Simulation summary

initially clean amorphous Al2O3 with 0.9 O atoms per nm² replaced by S, 1.11 nm² supercell / r2SCAN+rVV10 (remark: from a provisional projection; one patch of a glass that a learned potential made) / mean ICOHP for S-Al pairs where the added S binds to 2 Al -6.67 eV / mean S-Al bond order (ICOBI) for added S bonded to 2 Al 0.95